First-principles data

r²SCAN + transition-state theory with a kT/h prefactor run on C dangling bond (three Si back bonds) near the interface of SiO2 with the polar faces of 4H-SiC, 0.8 Å into the 4H-SiC from interface 2, the C face, (000-1), of 4H-SiC against SiO2, total charge 0, reaction: C-F + H2O → C-OH + HF (remark: one path at one site in one model; an end point may not be fully relaxed; the reactants have a lower arrangement; not checked against measurements) finished: log10 of the zero-point-corrected forward rate per second (at 125 °C) = -34.7, log10 of the zero-point-corrected forward rate per second (at 400 °C) = -15.0
r²SCAN + transition-state theory with a kT/h prefactor run on regular silicon-silicon bond near the interface of SiO2 on Si0.75Ge0.25(001) biaxially strained to match silicon, 1.6 Å into the Si0.75Ge0.25 from interface 1, total charge 0, reaction: among the atoms of Si-Si + H2O, a step that breaks Si-Si and O-H and forms Si-O, Si-H and Si-O (remark: one path at one site in one model; a more direct path may be much lower; not checked against measurements) finished: log10 of the zero-point-corrected forward rate per second (at 125 °C) = -15.1, log10 of the zero-point-corrected forward rate per second (at 400 °C) = -3.5, log10 of the zero-point-corrected reverse rate per second (at 125 °C) = -13.1, log10 of the zero-point-corrected reverse rate per second (at 400 °C) = -2.3
HISS + transition-state theory with a kT/h prefactor run on a regular O atom near the interface of amorphous SiO2 on amorphous InGaZnO4 (model 2), 2.1 Å into the amorphous InGaZnO4 from interface 2, total charge +1, reaction: O-H → H on another O, sought towards the channel's middle (remark: one path at one site in one model; an end point may not be fully relaxed; the reactants have a lower arrangement; not checked against measurements) finished: log10 of the zero-point-corrected forward rate per second (at 125 °C) = 4.2, log10 of the zero-point-corrected forward rate per second (at 400 °C) = 8.0
r²SCAN + transition-state theory with a kT/h prefactor run on an O dangling bond (backed by one Si) near the interface of SiO2 on Si(001), 3.8 Å into the amorphous SiO2 from interface 1, total charge 0, reaction: O-H → bare O + H on a nearby anion (remark: one path at one site in one model; a route with other bond changes is lower; not checked against measurements) finished: log10 of the zero-point-corrected forward rate per second (at 125 °C) = -18.5, log10 of the zero-point-corrected forward rate per second (at 400 °C) = -5.4, log10 of the zero-point-corrected reverse rate per second (at 125 °C) = 10.8, log10 of the zero-point-corrected reverse rate per second (at 400 °C) = 11.9